crystal  symmetry  system  functional  remark  result
NbAu6Ga  P4/mmm, no. 123  -  GGA-PBEsol  -  elastic stiffness constant C33 168.1 GPa; elastic stiffness constant C44 31.57 GPa; Poisson's ratio from the Hill-averaged bulk and shear moduli 0.465; longitudinal sound velocity v_l (polycrystalline) 3.299 km s⁻¹; transverse elastic wave velocity in the polycrystal 0.846 km s⁻¹; Debye temperature from elastic constants 111.8 K
CrP2  P-6m2, no. 187  -  MS2  doubtful: the gap is so narrow that the bands may be inverted  hole effective mass (harmonic mean over directions) 0.574 m₀
MgHg2Zn3S6  P3m1, no. 156  -  r²SCAN  -  lowest optical phonon frequency at Γ (imaginary shown as negative) 20.47 cm-1
Ti3Pd5  P4/mmm, no. 123  +1.5% biaxial strain in the (001) plane  r²SCAN  -  ε_⊥ (normal to the (001) plane) -1.367 %
MnGaGe  P4/nmm  -  HSE  -  mean atomic volume 17.4 A^3/atom
ScHf3Zr2  P-62m, no. 189  -  GGA-PBEsol  -  E_form -0.02 eV/atom
ordered HgS0.5Se0.25Te0.25  Cm, no. 8  -  HSE  -  mean atomic volume 29.1 A^3/atom
La2YMoO6  P1  -  HISS  not the ground state  net magnetic moment μ 0.30 μ_B/atom